Simulation summary

Mg3Sn3S4Se2 [P3m1]
functional: mBEEF
remark: doubtful: it includes the strain energy of another functional's geometry
formation energy: -0.85 eV per atom

β-SrCN2
functional: PET-OMAD-S (machine-learned potential)
lowest optical-branch frequency at the BZ center (negative for an imaginary mode): 204.3 cm⁻¹

Au3 Nb2 Ta1 [P4/mmm, no. 123]
functional: DFT-PBEsol
bulk modulus K: 207 GPa

Ir1 Ta2 Ti3 [R-3m, no. 166]
functional: DFT-r2SCAN
cell volume per atom: 16.6 A^3/atom

MgHfIr2 [Fm-3m]
functional: SevenNet-0 (machine-learned potential)
lowest optical-branch frequency at the BZ center (negative for an imaginary mode): 60.95 cm⁻¹

Zr2PtCuAl4 [Amm2]
functional: DFT (LDA)
average DOS within approximately ±0.2 eV of the Fermi level: 0.564 states/eV per atom

Cu3 Li1 Te4 Ti1 [P-43m, no. 215], +1.5% biaxial strain in the (111) plane
functional: HSEsol+SOC
calculated direct band gap: 2.087 eV
strain energy per atom: 2.040 meV atom⁻¹
⟨σ_∥⟩ (tension positive): 0.887 GPa

LiBSe2 [I-42d]
functional: SOGGA11
static dielectric constant κ: 8.0